Computed values

LAK gives NbLuSe$_{4}$ in C2/c a computed smallest direct gap of 0.453 eV.